Calculated properties

At the r²SCAN level, the (101) surface of Re2OsIr [Pmm2] shows a surface energy per unit area of 3.76 J/m².